Simulation summary

- MgCo$_{2}$Al$_{9}$ (space group #191): DFT (r2SCAN) formation energy from the elements -0.20 eV/atom
- WRh$_{4}$Ir$_{2}$ (space group #12): DFT (r2SCAN) R at λ = 450 nm 70 %, R at λ = 550 nm 71 %, R at λ = 633 nm 75 %, R at λ = 650 nm 75 %
- BaPdAgGe$_{2}$ (space group #119): DFT (r2SCAN) optical dielectric constant (real part, 633 nm) -1.7, imaginary permittivity ε″ at 633 nm 11
- NbRhGa2 (space group P4/mmm): DFT (r2SCAN) reflectance dip wavelength 460 nm, reflectance at the local minimum of the reflection spectrum 45 %
- ScHf$_{2}$Zr (space group #160): DFT (r2SCAN) C$_{abs}$/V of a small sphere in water (400–700 nm) 17 μm²/μm³, C$_{abs}$/V of a small sphere in water (700–1350 nm) 5.2 μm²/μm³
- Ba$_{2}$GeTe$_{2}$Se$_{2}$ (space group #11): r²SCAN+rVV10 principal EFG component V$_{zz}$ at the Ge site 1.52 ×10²¹ V/m², asymmetry parameter η of the Ge EFG tensor 0.27, absolute value of eQV_zz/h at the germanium nucleus 7.19 MHz, highest nuclear quadrupole resonance frequency of germanium 1.19 MHz, principal EFG component V$_{zz}$ at the Se site 31.8 ×10²¹ V/m², asymmetry parameter η of the Se EFG tensor 0.04
- V4WMn5 (space group P4/mmm): DFT (r2SCAN) mean V Bader volume 11.4 Å^3, mean W Bader volume 17.0 Å^3, mean Mn Bader volume 14.0 Å^3
- BaSr$_{3}$Ca$_{2}$Mo$_{2}$O$_{12}$ (space group #160): DFT (r2SCAN) hull distance 52 meV atom⁻¹, E$_{coh}$ 5.73 eV/atom, density ρ 5.03 g/cm3